Computed values

gaseous RuMeF3, name: trifluoro(methyl)ruthenium by ωB97X-D3(BJ) (remark: a ground state's spin is unsure) → largest angle subtended at Ru by two F atoms 161 degrees